DFT-PBEsol predicts that ordered CdS0.5Te0.5 (P-4m2) has a bulk modulus K of 50 GPa.
PET-OMat-S (machine-learned potential) predicts that LiCuS (P4_2/mmc) has a bulk modulus K of 70 GPa.
DFT-PBE predicts that ordered InSb0.25As0.5P0.25 (P-42m) has a bulk modulus K of 48 GPa.
PET-OMAD-S (machine-learned potential) gives PtPb4 (Ccce) a bulk modulus K of 44 GPa.
PET-MAD-S 1.6 (machine-learned potential) predicts that MgCd2Hg3Te6 (P3m1) has a bulk modulus K of 38 GPa.
PET-OMAD-S (machine-learned potential) gives Pt4GeSi3 (P21/m) a bulk modulus K of 179 GPa.
DFT-PBEsol gives Zn4SeS3 (P-43m) a bulk modulus K of 75 GPa.
PET-OMat-S (machine-learned potential) gives In2Ga3AlSb4As2 (Cm) a bulk modulus K of 44 GPa.